Calculated properties

With r2SCAN+rVV10, we obtain for La3PSe2 (space group C2/c) a La 5d orbital occupancy per atom of 2.0, a La 4f orbital occupancy per atom of 0.2, a normalized first moment of the occupied La 4f projected density of states about EF of -2.42 eV, a P 3p orbital occupancy per atom of 3.8, a normalized first moment of the occupied P 3p projected density of states about EF of -2.75 eV and a Se 4p orbital occupancy per atom of 4.5. With r2SCAN, we obtain for tetragonal ZnAu5Mg (space group No. 123) an Au 5d orbital occupancy per atom of 9.8, a normalized first moment of the occupied Au 5d projected density of states about EF of -4.71 eV, a Zn 3d orbital occupancy per atom of 10 and a normalized first moment of the occupied Zn 3d projected density of states about EF of -7.77 eV. With r2SCAN, we obtain for monoclinic Al14Mg3O24 (space group No. 8) an Al 3p orbital occupancy per atom of 0.7, a DOS-weighted average of E − E_VBM over occupied Al 3p states of -4.11 eV, an O 2p orbital occupancy per atom of 5.2 and a DOS-weighted average of E − E_VBM over occupied O 2p states of -2.99 eV. With r2SCAN, we obtain for tetragonal IrFeSrAs2 (space group No. 119) a Fe 3d orbital occupancy per atom of 6.7, a normalized first moment of the occupied Fe 3d projected density of states about EF of -3.15 eV, an Ir 5d orbital occupancy per atom of 8.1, a normalized first moment of the occupied Ir 5d projected density of states about EF of -3.39 eV, an As 4s orbital occupancy per atom of 1.7 and a normalized first moment of the occupied As 4s projected density of states about EF of -12.02 eV. With r2SCAN, we obtain for tetragonal VAs (space group No. 109) a V 3d orbital occupancy per atom of 4.0, a normalized first moment of the occupied V 3d projected density of states about EF of -1.92 eV, an As 4s orbital occupancy per atom of 1.6, a normalized first moment of the occupied As 4s projected density of states about EF of -11.66 eV, an As 4p orbital occupancy per atom of 3.7 and a normalized first moment of the occupied As 4p projected density of states about EF of -3.87 eV. With r2SCAN, we obtain for orthorhombic PdRuZr4 (space group No. 65) a Zr 4d orbital occupancy per atom of 3.0, a normalized first moment of the occupied Zr 4d projected density of states about EF of -1.65 eV, a Ru 4d orbital occupancy per atom of 7.4, a normalized first moment of the occupied Ru 4d projected density of states about EF of -2.28 eV, a Pd 4d orbital occupancy per atom of 9.2 and a normalized first moment of the occupied Pd 4d projected density of states about EF of -3.86 eV. With r2SCAN+U, we obtain for monoclinic ULiSiO5 (space group No. 15) a U 6d orbital occupancy per atom of 1.6, a DOS-weighted average of E − E_VBM over occupied U 6d states of -4.02 eV, a U 5f orbital occupancy per atom of 2.5, a DOS-weighted average of E − E_VBM over occupied U 5f states of -1.56 eV, a Si 3p orbital occupancy per atom of 0.8 and a DOS-weighted average of E − E_VBM over occupied Si 3p states of -4.62 eV. Calculations on cubic Co3Fe (space group No. 221) with r2SCAN yield a Fe 3d orbital occupancy per atom of 6.7, a normalized first moment of the occupied Fe 3d projected density of states about EF of -2.99 eV, a Co 3d orbital occupancy per atom of 7.8 and a normalized first moment of the occupied Co 3d projected density of states about EF of -2.72 eV. With r2SCAN+rVV10, we obtain for rhombohedral PdNiTe6 (space group No. 148) a Te 5p orbital occupancy per atom of 4.1 and a normalized first moment of the occupied Te 5p projected density of states about EF of -3.50 eV. Calculations on monoclinic AlPO4·2H2O (space group No. 14) with r2SCAN yield an O 2p orbital occupancy per atom of 5.1 and a DOS-weighted average of E − E_VBM over occupied O 2p states of -3.16 eV. Calculations on rhombohedral Ir8YLa3 (space group No. 160) with r2SCAN yield a La 5d orbital occupancy per atom of 2.3, a normalized first moment of the occupied La 5d projected density of states about EF of -3.09 eV, a La 4f orbital occupancy per atom of 0.3, a normalized first moment of the occupied La 4f projected density of states about EF of -2.04 eV, an Y 4d orbital occupancy per atom of 2.0 and a normalized first moment of the occupied Y 4d projected density of states about EF of -3.01 eV. With r2SCAN+U, we obtain for monoclinic HgCu2Cs3F9 (space group No. 5) a Cs 5p orbital occupancy per atom of 6.0, a DOS-weighted average of E − E_VBM over occupied Cs 5p states of -5.17 eV, a Cu 3d orbital occupancy per atom of 9.1, a DOS-weighted average of E − E_VBM over occupied Cu 3d states of -2.81 eV, a Hg 5d orbital occupancy per atom of 9.9 and a DOS-weighted average of E − E_VBM over occupied Hg 5d states of -4.37 eV. With r2SCAN, we obtain for tetragonal Zn4RhSc5 (space group No. 123) a Sc 3d orbital occupancy per atom of 2.1, a normalized first moment of the occupied Sc 3d projected density of states about EF of -1.77 eV, a Rh 4d orbital occupancy per atom of 8.5, a normalized first moment of the occupied Rh 4d projected density of states about EF of -2.88 eV, a Zn 3d orbital occupancy per atom of 9.9 and a normalized first moment of the occupied Zn 3d projected density of states about EF of -7.25 eV. Calculations on orthorhombic TiHf2N3 (space group No. 71) with r2SCAN yield a Hf 5d orbital occupancy per atom of 2.3, a normalized first moment of the occupied Hf 5d projected density of states about EF of -5.05 eV, a Ti 3d orbital occupancy per atom of 2.6, a normalized first moment of the occupied Ti 3d projected density of states about EF of -3.13 eV, a N 2p orbital occupancy per atom of 4.2 and a normalized first moment of the occupied N 2p projected density of states about EF of -5.67 eV. Calculations on ThCr2Si2-type Co2BaAs2 with r2SCAN yield an As 4p orbital occupancy per atom of 4.1 and a normalized first moment of the occupied As 4p projected density of states about EF of -3.89 eV. With r2SCAN, we obtain for tetragonal Ga5CoTi (space group No. 123) a Ga 4p orbital occupancy per atom of 2.1 and a normalized first moment of the occupied Ga 4p projected density of states about EF of -4.50 eV. With r2SCAN+rVV10, we obtain for monoclinic Bi3In2Au4 (space group No. 12) a Bi 6s orbital occupancy per atom of 1.9, a normalized first moment of the occupied Bi 6s projected density of states about EF of -10.96 eV, a Bi 6p orbital occupancy per atom of 3.1 and a normalized first moment of the occupied Bi 6p projected density of states about EF of -3.10 eV. With r2SCAN, we obtain for Sc(SO4)Cl (space group P4/nmm) a Sc 3d orbital occupancy per atom of 1.2, a DOS-weighted average of E − E_VBM over occupied Sc 3d states of -3.04 eV, a S 3p orbital occupancy per atom of 1.2, a DOS-weighted average of E − E_VBM over occupied S 3p states of -6.33 eV, a Cl 3p orbital occupancy per atom of 5.5 and a DOS-weighted average of E − E_VBM over occupied Cl 3p states of -0.96 eV. Calculations on SrMg2AuGe (space group I4mm) with r2SCAN yield an Au 5d orbital occupancy per atom of 9.8, a normalized first moment of the occupied Au 5d projected density of states about EF of -4.88 eV, a Ge 4s orbital occupancy per atom of 1.7, a normalized first moment of the occupied Ge 4s projected density of states about EF of -8.20 eV, a Ge 4p orbital occupancy per atom of 4.2 and a normalized first moment of the occupied Ge 4p projected density of states about EF of -1.91 eV. Calculations on orthorhombic Al2GaAg5 (space group No. 71) with r2SCAN yield an Al 3p orbital occupancy per atom of 2.4 and a normalized first moment of the occupied Al 3p projected density of states about EF of -4.03 eV. Calculations on trigonal ThAgTlCl6 (space group No. 163) with r2SCAN+rVV10 yield a Th 5f orbital occupancy per atom of 0.6, a DOS-weighted average of E − E_VBM over occupied Th 5f states of -2.15 eV, a Cl 3p orbital occupancy per atom of 5.4 and a DOS-weighted average of E − E_VBM over occupied Cl 3p states of -2.58 eV. With r2SCAN, we obtain for hexagonal La10Ge3Te3 (space group No. 189) a La 5d orbital occupancy per atom of 2.2, a normalized first moment of the occupied La 5d projected density of states about EF of -1.62 eV, a La 4f orbital occupancy per atom of 0.1, a normalized first moment of the occupied La 4f projected density of states about EF of -1.42 eV, a Ge 4s orbital occupancy per atom of 1.4 and a normalized first moment of the occupied Ge 4s projected density of states about EF of -7.78 eV. With r2SCAN, we obtain for tetragonal Sn2GaTi5 (space group No. 140) a Ti 3d orbital occupancy per atom of 2.9, a normalized first moment of the occupied Ti 3d projected density of states about EF of -1.32 eV, a Ga 4s orbital occupancy per atom of 1.1, a normalized first moment of the occupied Ga 4s projected density of states about EF of -6.82 eV, a Ga 4p orbital occupancy per atom of 2.6 and a normalized first moment of the occupied Ga 4p projected density of states about EF of -2.75 eV. Calculations on La2FePd3As4 (space group P-4m2) with r2SCAN yield a Pd 4d orbital occupancy per atom of 9.2, a normalized first moment of the occupied Pd 4d projected density of states about EF of -3.82 eV, an As 4s orbital occupancy per atom of 1.6, a normalized first moment of the occupied As 4s projected density of states about EF of -11.65 eV, an As 4p orbital occupancy per atom of 3.6 and a normalized first moment of the occupied As 4p projected density of states about EF of -3.97 eV. Calculations on tetragonal PtRuGd2 (space group No. 123) with r2SCAN yield a Pt 5d orbital occupancy per atom of 9.0 and a normalized first moment of the occupied Pt 5d projected density of states about EF of -3.38 eV. With r2SCAN+rVV10, we obtain for orthorhombic CdCa2Sb2 (space group No. 36) a Cd 4d orbital occupancy per atom of 10, a DOS-weighted average of E − E_VBM over occupied Cd 4d states of -9.32 eV, a Sb 5s orbital occupancy per atom of 1.8, a DOS-weighted average of E − E_VBM over occupied Sb 5s states of -9.24 eV, a Sb 5p orbital occupancy per atom of 4.8 and a DOS-weighted average of E − E_VBM over occupied Sb 5p states of -2.18 eV. With r2SCAN, we obtain for cubic Mn4Sr3Ge4 (space group No. 217) a Mn 3d orbital occupancy per atom of 5.6, a normalized first moment of the occupied Mn 3d projected density of states about EF of -3.06 eV, a Ge 4s orbital occupancy per atom of 1.6, a normalized first moment of the occupied Ge 4s projected density of states about EF of -8.45 eV, a Ge 4p orbital occupancy per atom of 3.9 and a normalized first moment of the occupied Ge 4p projected density of states about EF of -2.14 eV. With r2SCAN+rVV10, we obtain for monoclinic ordered Cd0.5Zn0.5Te0.25Se0.75 (space group No. 5) a Cd 4d orbital occupancy per atom of 10, a DOS-weighted average of E − E_VBM over occupied Cd 4d states of -8.13 eV, a Zn 3d orbital occupancy per atom of 10, a DOS-weighted average of E − E_VBM over occupied Zn 3d states of -6.50 eV, a Te 5s orbital occupancy per atom of 1.9 and a DOS-weighted average of E − E_VBM over occupied Te 5s states of -10.79 eV. With r2SCAN, we obtain for tetragonal CuPd3Sr2As4 (space group No. 115) an As 4p orbital occupancy per atom of 3.9 and a normalized first moment of the occupied As 4p projected density of states about EF of -3.45 eV. With r2SCAN, we obtain for orthorhombic BiAu2Na4P (space group No. 38) an Au 5d orbital occupancy per atom of 9.7, a DOS-weighted average of E − E_VBM over occupied Au 5d states of -4.15 eV, a Bi 6s orbital occupancy per atom of 1.8, a DOS-weighted average of E − E_VBM over occupied Bi 6s states of -10.53 eV, a Bi 6p orbital occupancy per atom of 4.4 and a DOS-weighted average of E − E_VBM over occupied Bi 6p states of -1.61 eV. Calculations on La4Ag2Au5 (space group P2/m) with r2SCAN yield an Au 5d orbital occupancy per atom of 9.6 and a normalized first moment of the occupied Au 5d projected density of states about EF of -4.89 eV. With r2SCAN, we obtain for tetragonal AlGa2Zr2 (space group No. 127) an Al 3p orbital occupancy per atom of 2.2 and a normalized first moment of the occupied Al 3p projected density of states about EF of -3.53 eV.